Simulation summary

* scheelite ZrGeO4: PBEsol lattice constant a 4.869 Å, lattice constant c 10.54 Å, density 6.061 g/cm³, mean distance to the nearest neighbour 1.840 Å, shortest distance between two atoms 1.780 Å; vs measured: a = 4.87, c = 10.57 Å (scheelite type)